First-principles data

CuAu-ordered InGaSb2 by DFT-HSE06 (remark: doubtful: it includes the strain energy of another functional's geometry) => energy of mixing from InSb and GaSb in the F-43m structure 16.50 meV/atom